First-principles data

1. gaseous AlMe3(OMe2), name: (dimethyl ether)trimethylaluminium: ωB97M-V//ωB97X-D3(BJ) C 2p share of the extra electron's orbital in the fragmented anion 56 %, O 2p share of the extra electron's orbital in the fragmented anion 28 %, H 1s share of the extra electron's orbital in the fragmented anion 6 %, C 2s share of the extra electron's orbital in the fragmented anion 6 %, root-mean-square radius of the extra electron's orbital in the fragmented anion 2.1 Å